Simulation summary

According to HSE06 hybrid DFT, Ag3TaS4 (space group P-43n) has a calculated least direct gap of 1.60 eV.
At the HSE06 hybrid DFT level, RbBi2F7 (space group Cmm2) shows a calculated least direct gap of 5.62 eV and a density of 5.64 g/cm³.